freestanding monolayer h-BN, one impact of a neutral 25 eV H atom, incident along the normal, on a line that passes 0.71 Å from B at the top and 0.73 Å from N at the top, slab at 0 K, at the moment of the greatest force on the projectile | PBEsol on r2SCAN geometries (remark: not checked against measurements; one trajectory, not a mean) | potential energy (relative to the slab at rest and the projectile far away) 10.21 eV
(2×1)-reconstructed silicon (100) surface with one hydrogen atom bonded to each dimer atom, one impact of a neutral 5 eV H atom, impinging along the normal, aimed 0.1 Å from the highest Si, with the line 0.58 Å from an H atom 1.4 Å over the top and 0.10 Å from an Si atom in the top level, surface at 0 K, at maximum projectile force | RPBE on r2SCAN geometries (remark: not checked against measurements; one trajectory, not a mean) | potential energy (relative to the slab at rest and the projectile far away) 2.71 eV
rearranged amorphous Si$_{3}$N$_{4}$ with F and NH, one impact of a neutral 15 eV Ar atom, normal incidence aimed 1.77 Å from H and 1.30 Å from N, the first 0.7 Å above the top and the second at the top, slab at 0 K, at F$_{max}$ on the projectile | r2SCAN+rVV10 on r2SCAN geometries (remark: not checked against measurements; one trajectory, not a mean; a learned potential made the glass) | potential energy (relative to the slab at rest and the projectile far away) 7.72 eV
bare amorphous Al$_{2}$O$_{3}$, one impact of a neutral 15 eV Ar atom, impacting along the normal, in-plane distances 0.79 Å from O (0.6 Å below the top) and 0.88 Å from Al (1.2 Å below the top), at 0 K, when the force on the projectile peaks | r2SCAN meta-GGA (remark: not checked against measurements; one trajectory, not a mean; a learned potential made the glass) | potential energy (relative to the slab at rest and the projectile far away) 8.93 eV
bare monoclinic HfO2(-111), one impact of a neutral 25 eV Br atom, incident along the normal, aimed at a point 0.1 Å from the highest Hf atom, on a line that passes 1.69 Å from O at the top and 0.10 Å from Hf 0.9 Å below the top, slab at 0 K, at the moment of the greatest force on the projectile | RPBE on r2SCAN geometries (remark: not checked against measurements; one trajectory, not a mean) | potential energy (relative to the slab at rest and the projectile far away) 18.53 eV
adsorbate-free Ru(0001), one impact of a neutral 25 eV Kr atom, perpendicular impact, aimed 0.77 Å laterally from a surface Ru at the very top and 1.30 Å from a deeper Ru 2.0 Å beneath the top, 0 K slab, at the instant of greatest force on the projectile | PBEsol on r2SCAN geometries (remark: not checked against measurements; one trajectory, not a mean) | potential energy (relative to the slab at rest and the projectile far away) 12.09 eV
adsorbate-free Mo(110), one impact of a neutral 25 eV Kr atom, perpendicular impact, aimed 0.87 Å laterally from a surface Mo at the very top and 0.84 Å from a deeper Mo 2.1 Å beneath the top, 0 K slab, at the instant of greatest force on the projectile | PBEsol on r2SCAN geometries (remark: not checked against measurements; one trajectory, not a mean) | potential energy (relative to the slab at rest and the projectile far away) 11.38 eV
adsorbate-free Cu(111), one impact of a neutral 5 eV O atom, at normal incidence, lateral offsets 0.71 Å and 1.90 Å from two Cu atoms at the top, surface at 0 K, at F$_{max}$ on the projectile | PBEsol on r2SCAN geometries (remark: not checked against measurements; one trajectory, not a mean) | potential energy (relative to the slab at rest and the projectile far away) 0.38 eV
α-quartz SiO2(0001) with 9.7 geminal silanols per nm², one impact of a neutral 25 eV Ar atom, incident along the normal, on a line that passes 1.53 Å from O at the top and 1.77 Å from H 0.1 Å below the top, slab at 0 K, at the moment of the greatest force on the projectile | r2SCAN+rVV10 on r2SCAN geometries (remark: not checked against measurements; one trajectory, not a mean) | potential energy (relative to the slab at rest and the projectile far away) 9.96 eV
uncovered (-111) face of ZrO$_{2}$ in the monoclinic phase, one impact of a neutral 25 eV Ar atom, impacting along the normal, in-plane distances 0.79 Å from O (1.2 Å below the top) and 1.61 Å from Zr (1.2 Å below the top), at 0 K, when the force on the projectile peaks | RPBE on r2SCAN geometries (remark: not checked against measurements; one trajectory, not a mean) | potential energy (relative to the slab at rest and the projectile far away) 12.65 eV
ML WS$_{2}$, one impact of a neutral 15 eV Ar atom, incident normally, aim point 0.1 Å from the uppermost atom, S, path passing top-level S at 0.10 Å and W 1.6 Å below the top at 1.73 Å, slab at 0 K, at the instant the projectile feels the largest force | PBEsol on r2SCAN geometries (remark: not checked against measurements; one trajectory, not a mean) | potential energy (relative to the slab at rest and the projectile far away) 7.20 eV
ML MoS$_{2}$, one impact of a neutral 50 eV Ar atom, 75° off-normal incidence, aimed along a line 1.18 Å from one top-layer S atom and 0.63 Å from another, substrate temperature 0 K, at the instant of maximum force on the projectile | RPBE on r2SCAN geometries (remark: not checked against measurements; one trajectory, not a mean) | potential energy (relative to the slab at rest and the projectile far away) 6.43 eV
isolated graphene monolayer, one impact of a neutral 25 eV Kr atom, incident along the normal, aimed at a point 0.1 Å from the highest C atom, on a line that passes 0.10 Å from C at the top and 1.36 Å from C at the top, slab at 0 K, at the moment of the greatest force on the projectile | PBEsol on r2SCAN geometries (remark: not checked against measurements; one trajectory, not a mean) | potential energy (relative to the slab at rest and the projectile far away) 9.42 eV
Cl-terminated Si$_{0.5}$Ge$_{0.5}$(100)-(2×1) (one Cl per dimer atom), one impact of a neutral 25 eV Xe atom, normal incidence aimed 0.53 Å from Cl and 1.22 Å from Ge, the first 2.0 Å above the top and the second at the top, slab at 0 K, at F$_{max}$ on the projectile | r2SCAN+rVV10 on r2SCAN geometries (remark: not checked against measurements; one trajectory, not a mean) | potential energy (relative to the slab at rest and the projectile far away) 8.86 eV
adsorbate-free W(100), one impact of a neutral 25 eV He atom, at normal incidence, lateral offsets 1.21 Å and 1.58 Å from two W atoms at the top, surface at 0 K, at F$_{max}$ on the projectile | PBEsol on r2SCAN geometries (remark: not checked against measurements; one trajectory, not a mean) | potential energy (relative to the slab at rest and the projectile far away) 20.34 eV
bare amorphous InGaZnO4, one impact of a neutral 5 eV H atom, incident along the normal, on a line that passes 0.86 Å from O 2.0 Å below the top and 1.02 Å from Zn 2.0 Å below the top, slab at 0 K, at the moment of the greatest force on the projectile | HSE06 on r2SCAN geometries (remark: not checked against measurements; one trajectory, not a mean; a learned potential made the glass) | potential energy (relative to the slab at rest and the projectile far away) 4.64 eV
initially bare TiN(100), after 2.8 exchanges per nm² of N for 3 Cl, one impact of a neutral 25 eV Ar atom, incident along the normal, aimed at a point 0.1 Å from the highest Ti atom, on a line that passes 0.10 Å from Ti at the top and 0.09 Å from N 1.9 Å below the top, slab at 0 K, at the moment of the greatest force on the projectile | PBEsol on r2SCAN geometries (remark: not checked against measurements; one trajectory, not a mean) | potential energy (relative to the slab at rest and the projectile far away) 15.10 eV